compound & case & method & mean Bader charge of added H bonded to 1 O [e] & mean H-O bond length for added hydrogen bonded to 1 O [angstrom] \\
\hline
initially clean m-WO3(001) with an adsorbed HCl density of 2.8 × 10¹⁴ cm⁻² & periodic surface cell, 1.08 nm² in area & r²SCAN+rVV10 & 0.63 & 0.987 \\